Calculated properties

| Formula | Symmetry | Case | Method | Remark | Result | measured |
|---|---|---|---|---|---|---|
| Ni3Cu3V2 | Pmmm, orthorhombic | - | r2SCAN | doubtful | density of states within about 0.2 eV of the Fermi energy 0.825 states/eV per atom | - |
| chalcopyrite ZnGeAs2 | I-42d | at 2 GPa | HSE06 | - | lattice constant a 5.643 angstrom; c lattice constant 11.11 angstrom; crystal density 5.405 g cm⁻³; mean nearest-neighbour distance 2.425 angstrom; minimum first-shell distance around Zn 2.442 angstrom; maximum distance from Zn to its first-shell neighbors 2.442 angstrom | ZnGeAs2 (chalcopyrite, I-42d) at ambient pressure: a = 5.67, c = 11.14 Å, density = 5.32 g/cm³ |
| Ga5Sb2AsSe3 | Pmm2, orthorhombic | - | HISS | - | computed minimum vertical band gap 1.349 eV | - |
| C18H4Cl4As4S4 | P-1, triclinic | uniaxially strained by -3% along [001] | PET-OMat-S+D3(BJ) (machine-learned potential) | - | V/N 15.4 Å³/atom | - |
| Rh7Ti | Fm-3m, cubic | under biaxial strain of -1% in the (110) plane | r²SCAN+SOC | doubtful: the k-mesh, or the interpolation on it, may be too coarse | density of states within about 0.2 eV of the Fermi energy 0.828 states/eV per atom | - |
| Cr2SmSi2 | I4/mmm, tetragonal | - | MACE-MPA-0 (machine-learned potential) | - | E_form -0.40 eV per atom | - |
| GaAlNi3V | P4mm, tetragonal | - | PBEsol | - | density of states within about 0.2 eV of the Fermi energy 0.819 states/eV per atom | - |
| spinel CuRh2S4 | Fd-3m | - | r2SCAN | - | crystal density 5.604 g cm⁻³; mean nearest-neighbour distance 2.300 angstrom; lattice constant a 9.805 angstrom; avg. NN distance at the S site (4 neighbors) 2.344 angstrom | density = 5.48 g/cm³ (cuprorhodisite), a = 9.72 Å (spinel) |